- a-WO3 vs. a-SiO2 substrate pair (the former modeling W native oxide with 4.1 OH/nm², the latter with 4.1 OH/nm²), initial uptake of tricarbonyl(trimethylenemethane)ruthenium after the inhibitor butylphosphonic acid (100 Pa; a layer with a one-molecule gap in each cell wherever it stays), at 10 Pa precursor: transition-state theory on optB88-vdW//r²SCAN+rVV10 (no better than guessing on published processes) (remark: r2SCAN+rVV10 missed its lab check on sticking probabilities; first steps on ideal surfaces, not a film's selectivity; one patch of a glass that a learned potential made; the reference surface relaxed to a lower form; the slab has a lower form; this approach missed its lab check on selectivity; uptake on SiO2 may be too high; uptake on oxidised W is rough) log10(rate on oxidised W / rate on SiO2) at 150 °C 12.6